- Sn2TaTi3 (P-3m1): EV93 density of states within about 0.2 eV of the Fermi level 0.744 states/eV per atom
- Ni3Ta(0001) surface (R-3m), 6.4 Å film: HSE06 density of states within about 0.2 eV of the Fermi level 0.513 states/eV per atom
- In3Zr5, (110)-cut slab, about 8 Å thick ({101} on the underlying tetragonal axes), with Al for the outermost In: r2SCAN density of states within about 0.2 eV of the Fermi level 1.246 states/eV per atom
- In3Ag2Au5(001) surface (C2/c), 7.7 Å film: HSE06 density of states within about 0.2 eV of the Fermi level 0.309 states/eV per atom
- Al4AuSc5(110) surface (P4/mmm), 9.5 Å film: HSE06 density of states within about 0.2 eV of the Fermi level 0.482 states/eV per atom
- NiTiSi(10-10) surface (P-62m), 20.9 Å film: PBEsol density of states within about 0.2 eV of the Fermi level 0.741 states/eV per atom
- Fe4Rh5Zn (P4/mmm), (110) surface, 8.4 Å film: r2SCAN density of states within about 0.2 eV of the Fermi level 0.437 states/eV per atom, spin polarisation near the Fermi level -43.65 %, largest spin moment on one atom 3.488 μB
- RuIr5 (Cmmm), (100) surface, 7.6 Å film: r2SCAN density of states within about 0.2 eV of the Fermi level 1.302 states/eV per atom